According to r2SCAN+rVV10, an adsorbed Cu monomer on fully H-capped Si(111) (one H per topmost Si) (remark: this method missed its lab check on barriers; the adatom is metastable, as it's lower once it enters or rearranges the surface) has an adatom migration barrier for hopping in the most favourable direction of 0.087 eV.